First-principles data

Q: What does BLYP give for Co4Al3 (space group I4/mmm)?
A: The electronic density of states near the Fermi level (within about 0.2 eV) is 1.020 states/eV per atom, the spin polarization ratio near the Fermi energy is -54.90 % and the largest on-site spin moment is 1.214 μB.

As measured, Mn3Ga (I4/mmm) has a saturation moment per atom of 0.1 μB (D0_22).
Task: estimate the r²SCAN result for tetragonal Mn3Ga (remark: not the ground state).
Answer: net spin moment 1.52 μB/atom

Task: estimate the r²SCAN result for La2Co2Ga (space group R-3m) (on the lattice of La2Co2Si).
Answer: electronic density of states near the Fermi level (within about 0.2 eV) 1.005 states/eV per atom

Q: What does PET-OMat-S (machine-learned potential) give for B7N2P5 (space group I-4m2)?
A: The Hill shear modulus is 165.7 GPa, the VRH Young's modulus is 381.7 GPa, the elastic stiffness coefficient c11 is 426.7 GPa, the elastic stiffness coefficient c12 is 30.63 GPa, the elastic stiffness coefficient c13 is 80.25 GPa and the elastic stiffness coefficient c33 is 409.6 GPa.

Q: What does HSE give for MgCd3Hf4N8 (space group C2)?
A: The computed electronic band gap is 2.77 eV.

Q: What does HSE give for Ga2Al5P4As3 (space group R3m) (+0.5% biaxial strain in the (10-10) plane)?
A: The computed electronic band gap is 1.86 eV.

Q: What does DFT-LDA give for a freestanding sheet of InSbSnTe4 (remark: doubtful)?
A: The ionization energy is 4.94 eV.

Task: estimate the optB88-vdW result for Re5Ga (space group Cmmm).
Answer: average volume per atom 15.0 Å^3/atom

Q: What does r²SCAN give for Ru2CoNiAl4 (space group I-4m2)?
A: The computed electronic band gap is 0.00 eV.

Task: estimate the r²SCAN result for Cd3HgS2Se2 (space group R-3m) (remark: doubtful: it includes the strain energy of another functional's geometry).
Answer: E_f -0.51 eV per atom

Q: What does HSE06+D3 give for Hf2TiS2Se4 (space group P3m1)?
A: The computed electronic band gap is 0.52 eV.

Q: What does OFR2 give for C26H26Br2N2Te3 (space group P-1) (remark: doubtful: it includes the strain energy of another functional's geometry)?
A: The E_f is 0.03 eV per atom.

Task: estimate the GGA-PBEsol result for UFe2P2 (space group P4/nmm) (+1.5% biaxial strain in the (001) plane, other dimensions held).
Answer: average distance from each atom to its closest neighbor 2.366 Å, minimum first-shell distance around U 2.932 Å and maximum distance from U to its first-shell neighbors 3.404 Å

Q: What does HSE give for LaAgIn5 (space group P4/mmm) (-0.75% biaxial strain in the (001) plane)?
A: The computed electronic band gap is 0.00 eV.

Task: estimate the HSE result for YCu7O12 (space group Im-3) (remark: doubtful: it includes the strain energy of another functional's geometry).
Answer: E_f -0.64 eV per atom

Q: What does PET-OMat-S (machine-learned potential) give for 6H-ZnS (-1% biaxial strain in the (10-10) plane)?
A: The strain energy E_s is 1.666 meV per atom and the ⟨σ_∥⟩ (tension positive) is -1.331 GPa.

Task: estimate the MACE-MPA-0 (machine-learned potential) result for Ba2SrIn3Si3H3 (space group R3).
Answer: average volume per atom 22.5 Å^3/atom

Q: What does optB88-vdW give for Ag4ZnCdO8 (space group F-43m) (on the lattice of Cu4ZnCdO8) (remark: doubtful: the cells may be in different spin or electronic states, so their differences needn't come from the stated change)?
A: The electronic density of states near the Fermi level (within about 0.4 eV) is 0.894 states/eV per atom.

Q: What does HSE give for AuBSe2 (space group I-42d)?
A: The E_f is 0.01 eV per atom.

Task: estimate the SevenNet-l3i5 (machine-learned potential) result for HfZr2Pt2NiAl3 (space group Cm).
Answer: average volume per atom 17.2 Å^3/atom

Task: estimate the r²SCAN result for Pb3ZnTaNbO9 (space group P3m1).
Answer: average volume per atom 13.5 Å^3/atom

Q: What does HSE06+D3(BJ) give for C4H11NO2Te (space group Pmn2_1)?
A: The computed electronic band gap is 4.05 eV.

Q: What does WC give for BaTeWO6 (space group P3) (remark: doubtful)?
A: The m_h* (harmonic average over directions) is 3.389 m_0.

Q: What does PBEsol+SOC give for EuNi (space group Cmcm) (on the lattice of EuPd) (remark: doubtful: the average over energy may be far from the value at the Fermi level itself, and can even change the other way)?
A: The electronic density of states near the Fermi level (within about 0.2 eV) is 3.415 states/eV per atom.